r²SCAN on HSE06 geometries gives an In-for-Ga substitution neighboring a Fe-for-Ga substitution in gallium nitride GaN (charge 0, spin 5/2, about Cs symmetry, nucleus: Ga with 4 N at 1.94 to 1.96 Å, 3.19 Å from the atom with the most spin, mean of 2 alike) (remark: the sign means little, as η is near 1) a quadrupole coupling eQVzz/h of ⁶⁹Ga of -2.17 MHz.